With PBEsol, we obtain for ScIrGa$_2$ [Cmcm] (uniaxially strained by -1.5% along [010]) a cell volume per atom of 16 Å^3/atom.
With PET-OMat-S (machine-learned potential), we obtain for MnAu$_4$ [I4/m] (keeping the TiAu$_4$ lattice) (remark: without LO-TO splitting) a highest phonon wavenumber at q = 0 (without LO–TO splitting) of 152 cm⁻¹.